First-principles data

orthorhombic Mo19Si5B16 (Pmm2) by DFT (r2SCAN) => calculated energy gap 0.0 eV
chalcopyrite CdSnAs2 (I-42d) by hybrid DFT (HSE06) => calculated energy gap 0.3 eV; vs experimental value: band gap 0.26 eV (chalcopyrite, 0 K)
monoclinic Cd30SnSe21S11 (Cm) by hybrid DFT (HSE06) => calculated energy gap 1.4 eV
Be4Si4SbAs7 (P1) by DFT (r2SCAN) => calculated energy gap 1.0 eV
K2Ba5Mg3H18 (R-3m) by DD-RSH-CAM with spin-orbit coupling => calculated energy gap 3.5 eV
Sn3(SO4)2(SeO4)4 (P-1) by G0W0 with spin-orbit coupling => calculated energy gap 5.7 eV
cubic SrPdTe (P2_13) by HSE06 with spin-orbit coupling => calculated energy gap 0.9 eV
triclinic TlBi15O8F32 (P1) by G0W0 with spin-orbit coupling => calculated energy gap 4.7 eV